Calculated properties

amorphous InGaZnO4 generated with a cooling rate of 3 K/ps, O atom (bonded to 1 In, 1 Ga and 1 Zn at 1.84 to 2.07 Å), defect-free, melt-quenched sample 2 by r2SCAN with semicore states (remark: such values missed their lab check; a learned potential made the glass) → oxygen-17 quadrupolar coupling C_Q 4.33 MHz